Calculated properties

When the reaction CNC(CH2)NC* → CH2CNC* + CN* on Ru(0001) precovered with 7.9 CH per nm² (1.02 nm² cell) is calculated with RPBE//rev-vdW-DF2 (remark: not checked against measurements; the layer rearranges into a lower form than its reference; the layer has a lower arrangement that the search missed), the reaction energy (each species adsorbed separately) is 0.06 eV.

When the reaction SiCl3CH3(g) → SiCl2CH3* + Cl* (dissociative adsorption) at two neighbouring atoms of a step's edge (bare C and bare C) on 4H-SiC(0001) with single-bilayer steps and hydrogen passivation everywhere but the reaction site (2.62 nm² supercell) is calculated with rev-vdW-DF2//r²SCAN+rVV10 (remark: not checked against measurements), the reaction energy (from the separated reactants to the product) is -1.27 eV.

When the reaction O-H* + O-HfCl3* → (O)2HfCl2* + HCl (later ligand exchange; following O-H* + HfCl4 → O-HfCl3* + HCl; the grafted Hf is bonded to one O and one OH of the surface) on amorphous SiO2 with 4.1 OH per nm² (1.45 nm² cell) is calculated with HSE06-D3(BJ)//r²SCAN+rVV10 (remark: not checked against measurements; one patch of a glass that a learned potential made), the reaction energy (to the separated products) is 0.78 eV, the reaction energy (to the adsorbed products, before desorption) is 0.44 eV and the desorption energy of the gaseous product is 0.35 eV.

When the step in which adsorbed CH$_2$CHCCH$_2$ and adsorbed O react to give adsorbed CH$_2$CHCCH and adsorbed OH on Ir(211) is calculated with RPBE//rev-vdW-DF2 (remark: not checked against measurements), the reaction energy (each species adsorbed separately) is 0.08 eV.